{"formula": "NbCrRa2O6", "sg": "P6_3/mmc", "xc": "Boltzmann equation in r2SCAN+U", "remark": "without scattering by spins", "ratio of the best direction's lattice thermal conductivity to the worst's at 300 K by the Boltzmann equation in r2SCAN+U": 1.07, "lattice thermal conductivity in its worst direction at 300 K by the Boltzmann equation in r2SCAN+U [W/(m K)]": 4.41, "mean lattice thermal conductivity in r2SCAN+U at 300 K [W/(m K)]": 4.52}
{"formula": "RbOs2O6", "sg": "Fd-3m", "xc": "DFT (r2SCAN)", "shear modulus [GPa]": 85, "Young's modulus [GPa]": 211}
{"formula": "Al4CdAs4S", "sg": "R3m", "xc": "Boltzmann equation in r2SCAN", "share of the lattice thermal conductivity that is tunnelling between modes at 300 K by the Boltzmann equation in r2SCAN [%]": 0.48, "ratio of the best direction's lattice thermal conductivity to the worst's at 300 K by the Boltzmann equation in r2SCAN": 2.99, "lattice thermal conductivity in its worst direction at 300 K by the Boltzmann equation in r2SCAN [W/(m K)]": 8.52, "mean width of the phonons, as a share of their frequency, at 300 K by the Boltzmann equation in r2SCAN [%]": 0.54, "mean lattice thermal conductivity in r2SCAN at 300 K [W/(m K)]": 19.8}
{"formula": "ZnLa3O", "sg": "Imma", "xc": "linear response in r2SCAN", "electron-phonon coupling λ": 0.75}
{"formula": "Sc2SrO4", "sg": "Cmcm", "xc": "DFT (r2SCAN)", "remark": "without LO-TO splitting", "top optical phonon [cm-1]": 667}
{"formula": "InNaSi2O6 pyroxene", "xc": "DFT (r2SCAN)", "electronic permittivity by r2SCAN": 2.88}
{"formula": "β-NaFeO2-type MgSiN2", "xc": "an optimally tuned hybrid", "theoretical band gap [eV]": 6.44, "experiment": "band gap 5.6 eV (X-ray emission and absorption)"}
{"formula": "La5Sn2Bi2", "sg": "Cmce", "xc": "DFT (r2SCAN)", "largest atomic moment [μB]": 0.16, "magnetisation [T]": 0.03, "size of the spin polarisation at Fermi level [%]": 43}